antiperovskite Lu3AlC (Pm-3m) by DFT (r2SCAN) -> net magnetization 0.00 μB/atom
Mg4VO5 (I4/mmm, tetragonal) by r2SCAN+U -> mass density 3.99 g/cc, E_hull (compound itself excluded from the hull) 9 meV atom⁻¹
Ba3Sr6La6Al6Re4O35 (Immm, orthorhombic) by hybrid DFT (HSE06) (remark: the magnetic order is undecided) -> net magnetization 0.00 μB/atom
Y2Sc3P3 (C2/m, monoclinic) by r2SCAN+rVV10 (remark: the magnetic order is undecided) -> max. atomic moment 0.09 μB, magnetic polarization J 0.02 T, magnitude of the spin polarisation P at the Fermi energy 13 %
VCrCo2Si2 (P21/m, monoclinic) by DFT (PBEsol) -> atomic volume 11.5 Å³/atom
Bi2CoTe5 (P-3m1, trigonal) by r2SCAN+rVV10 -> net magnetization 0.00 μB/atom
Mn3FeTe6 (P-31c, trigonal), (2-1-12) slab by DFT (r2SCAN) -> work function φ 5.05 eV
TaB6 (P-3m1) by DFT (r2SCAN) -> ΔEf -0.25 eV per atom
C15 HfFe2 (Fd-3m, cubic) by DFT (r2SCAN) -> calculated band gap 0.00 eV
B14Se5 (Cm, monoclinic) by r2SCAN+rVV10 -> modulus of rigidity (G) 64 GPa, Young's modulus E 155 GPa
ScC3Bi4 (P3) by r2SCAN+rVV10 -> ΔEf -0.18 eV per atom
AuInGa2O6 (Cm, monoclinic) by DFT (r2SCAN) -> net magnetization 0.00 μB/atom